First-principles data

rev-vdW-DF2 gives a neutral K-on-Cs antisite in CsK2PdF5 (P4/mbm) (36-atom cell) a calculated widest gap in the density of states around EF of 2.307 eV and a calculated ε(lowest unoccupied) − ε(highest occupied) of 2.307 eV.

PBEsol+D3 predicts that the orthorhombic CdZn2O3(110) surface (Cmc21) (t_film = 10.1 Å) has an electron affinity (EA) of 4.87 eV.

DFT-HSE06 predicts that a K atom occupying a Rb lattice site in MnRb₂Se₂ (Ibam) (1 of 12 replaced) (remark: not the ground state) has a calculated widest gap in the density of states around EF of 2.507 eV, a calculated ε(lowest unoccupied) − ε(highest occupied) of 2.507 eV, a net magnetic moment of the simulation cell (spin only) of 30 μB and a maximum local spin moment of 4.543 μB.

DFT-HSE06 gives Mg substituting for Hf in HfNi2Si2 (I4/mmm) (1 in 5) a substitutional energy of 2.23 eV.

DFT-PBEsol gives neutral H in an interstitial position (H_i) in tetragonal Rh2RuScB (P4/mmm) (30-atom supercell, referenced to the pure elements) an E_f of -0.67 eV.

HISS predicts that the tetragonal Ga2GeTe(110) surface (I-42d) (t_film = 12.6 Å) has a calculated smallest direct gap of 1.564 eV.

r²SCAN+SOC predicts that the (110) surface of IrGe2 (Fm-3m) (8.4 Å film) has an electronic density of states near the Fermi level (within about 0.2 eV) of 0.523 states/eV per atom.

optB88-vdW predicts that the (110) surface of Ca2PtPd (Fm-3m) (7.3 Å film) (remark: doubtful) has an electronic density of states near the Fermi level (within about 0.2 eV) of 0.317 states/eV per atom.

PET-MAD-S 1.6 (machine-learned potential) predicts that triclinic Cd6Zn4SeSTe8 (P1) has a K0 of 44 GPa.

DFT-PBEsol gives Lu substituting for Ca (LuCa) in rhombohedral CdCaC2O6 (R-3) (1/4 substitution) a substitutional energy of 1.04 eV.

r²SCAN+rVV10 gives a neutral Al vacancy (site 3 of 3) in TiRh6Al5 (Cmmm) (36-atom cell) an electronic density of states near the Fermi level (within about 0.4 eV) of 0.294 states/eV per atom.

DFT-PBEsol gives Br substituting for S (site 1 of 3) in BaSbGaS4 (P21/m) (1 in 16) (remark: doubtful) a net magnetic moment of the simulation cell (spin only) of 0.333 μB and a maximum local spin moment of 0.032 μB.